vdW-DF2 run on ZnGa3Si4 (Imm2), on the lattice of ZnGa3Al4 finished: calculated Eg = 0.0 eV